Simulation summary

HSE06-D3(BJ)//r2SCAN+rVV10 run on siloxane-terminated α-quartz SiO2(0001), bare, etch step (*O)SiF3 + HCl(g) → *OH + SiClF3(g) (HCl breaking the last Si-O back bond; once the site has reacted with 3 HF), 1.44 nm² cell (remark: one edge is a state of the slab's back) finished: vacuum-aligned lowest unoccupied level of the product slab, free of gaseous products = -1.90 eV
PBEsol (partly with r2SCAN force constants) + T-matrix and Boltzmann transport run on β-Ga2O3 [C2/m], Bi on Ga's site, octahedral Ga site, neutral, 1e20 defects/cm³ (remark: the same calculation in r2SCAN missed its lab check) finished: average phonon-defect scattering rate at 1.5 THz due to force-constant changes only = 12 ns⁻¹, average phonon-defect scattering rate at 2 THz due to force-constant changes only = 110 ns⁻¹, average phonon-defect scattering rate at 3 THz due to force-constant changes only = 76 ns⁻¹, average phonon-defect scattering rate at 4 THz due to force-constant changes only = 78 ns⁻¹, average phonon-defect scattering rate at 6 THz due to force-constant changes only = 65 ns⁻¹
PBEsol run on antipolar orthorhombic (Pbca) ZrO2 with La on 6.25% of the cation sites and Cl on 3.12% of the anion sites, stress-free, one quasi-random Zr30La2O62Cl2 cell (remark: not checked against measurements) finished: relative energy with respect to the ferroelectric Pca2_1 phase = -12.7 meV per formula unit
HSE06 ΔSCF run on SiO2 on InGaZnO4 (both amorphous), O atom (bonded to 1 H at 1.04 Å and 2 Ga at 1.84 to 1.98 Å; bonded to the added H; 4.6 Å into the amorphous InGaZnO4 from the interface) at a Ga vacancy with added 3 H (charge 0; 3.0 Å into the amorphous InGaZnO4 from the interface) in a stack (remark: atoms' shifts narrowly missed their lab check; one small model of the interface; includes a wider rearrangement of the stack; an unsure alignment; atoms move off their sites) finished: O 1s core-level shift with respect to the mean binding energy in the interior of a-InGaZnO4 without the defect = 0.94 eV
PBEsol run on B1 BaO with 2 substitutional Mg on the Ba sublattice per 16-formula-unit supercell, one quasi-random cell, stress-free, space group Cm, pseudocubic axes a ≤ b ≤ c (remark: not checked against measurements; includes local shifts around the defects) finished: average polar displacement of Ba along a = 0.088 angstrom, average Ba polar off-centering along b = 0.088 angstrom, polar displacement parallel to c averaged over barium sites = 0.132 angstrom
RPBE-D3//r2SCAN+rVV10 run on WF6 on unpassivated amorphous HfO2, coverage 0.84 per nm², reacted: split into WF5 (on Hf and O) and F (on Hf), 1 W-F bond opened (remark: not checked against measurements; one small patch, and a learned potential made the glass; other products may be lower) finished: reactive adsorption energy from the gas (negative if exothermic) = -2.04 eV
ωB97M-V//ωB97X-D3(BJ) run on product complex of the gas-phase abstraction Ir(Me-amd)(CO)2 + NH2 → Ir(CH3NC(CH3)NCH2)(CO)2 + NH3, doublet; Me-amd: N,N'-dimethylacetamidinate (remark: not checked against measurements) finished: relative enthalpy ΔH at 298 K (isolated reactants taken as zero) = -107.2 kJ mol⁻¹
PBEsol run on Bi diffusion along the coincidence interface of Cu(111) with N-terminated WC-type TaN(0001), matched at 4:3 surface cells, rotated by 30°, TaN strained by -0.6% and -0.6% (remark: the same calculation in r2SCAN missed its lab check; an idealized interface) finished: vacancy-mediated migration barrier of substitutional Bi on Cu sites along [-101], as an Bi–vacancy pair = 1.25 eV, vacancy-mediated migration barrier of substitutional Bi on Cu sites along [1-21], as an Bi–vacancy pair = 1.25 eV
LAK on r2SCAN geometries run on amorphous Ga-Zn-O with Ga:Zn = 2:1, O atom (bonded to 2 Ga and 1 Zn; 3.43 Å from the defect) at an O vacancy with two H 3.4 and 5.8 Å away (charge +2; as one H on metal and a hydroxyl; the missing O was bonded to 2 Ga and 1 Zn; the metals nearest to the vacant site are Ga at 1.7 Å, Ga at 2.0 Å, Zn at 2.2 Å, Ga at 3.3 Å and Zn at 3.4 Å) (remark: such values missed their lab check; a learned potential made the glass; includes a lasting rearrangement of the glass) finished: nuclear quadrupole coupling constant C_Q of ¹⁷O = 5.23 MHz
HSE06 on r2SCAN geometries run on amorphous In-Ga-Zn oxide (In:Ga:Zn = 3:1:1), In atom (bonded to 5 O at 2.09 to 2.21 Å), defect-free, quenched sample 7 (remark: such values missed their lab check, which had only other elements; a learned potential made the glass) finished: C_Q(¹¹⁵In) = 291 MHz
optB86b-vdW run on a parallel bilayer of GaSe-type InS on SnSe2 in AbC BccB stacking, sites lettered from the bottom, anions in capitals, strained to a common lattice (remark: not checked against measurements) finished: valence band edge referenced to the upper vacuum level = -6.157 eV, CBM energy referenced to the top-surface vacuum level = -5.446 eV
ωB97M-V/SMD//B3LYP-D4 run on third transition state for cleavage of the Si–O bond in the SiO2 cluster model Si(OH)3-OSi(OSiH3)3 by HF2⁻ in aqueous solution, 3 further explicit waters, etchant at 1 mol/L, associative path; at this point: Si-O breaks finished: Si-O Wiberg bond order (bond to the leaving group) = 0.23, intrinsic atomic orbital (IAO) charge on the Si center = 1.94 e, IAO atomic charge on the departing O atom = -0.88 e
PBEsol on rescaled r2SCAN geometries run on TaC (tantalum(IV) carbide) [#225], I bound to the C vacancy, I next to 6 Ta and 12 C, including the vacancy's formation, I taken from HI with release of H2, removed C referred to the pure element (remark: not checked against measurements; the small cell strains the trapped impurity, raising its energy) finished: solution energy without ZPE correction = 8.91 eV, impurity solution energy after r2SCAN zero-point correction = 8.95 eV
HSE06 run on indium substituting for hafnium near the interface of amorphous HfO2 on amorphous InGaZn4O7, 2.6 Å into the amorphous HfO2 from interface 1, at a site bonded to 7 O (remark: one site in one model; includes a wider rearrangement of the stack; involves a charge at which the stack's own anions bond to each other; this method missed its lab check) finished: defect effective U parameter centered on charge state 0 = -0.39 eV
HSE06 on r2SCAN geometries run on amorphous In-Ga-Zn oxide (In:Ga:Zn = 1:4:1), H atom (neighbours In at 1.84 Å (which has 5 O), Zn at 1.92 Å (3 O); nearest O at 2.73 and 2.75 Å) at an O vacancy holding one H (charge -1; as H on metal; the missing O was bonded to 1 In, 2 Ga and 1 Zn; nearest metals Zn at 2.1 Å, In at 2.2 Å, Ga at 2.2 Å, Ga at 2.8 Å and Zn at 3.1 Å) (remark: such values missed their lab check, which had only other elements; a learned potential made the glass; it may ionize in a larger cell; metals trap two of the electrons, and in HSE06 such forms are almost never as stable as charge +1) finished: ²H quadrupolar coupling constant (C_Q) = 0.050 MHz, ηQ = 0.21
HISS run on Cl at an interstitial site in amorphous Ga-Zn oxide (Ga:Zn = 1:2 at. ratio) (remark: a learned potential made the glass; not checked against measurements; a lower hop is often missed; one hop doesn't show how mobile it is) finished: site-to-site standard deviation of the lowest single-hop migration barrier of Cl in charge state -1 = 0.46 eV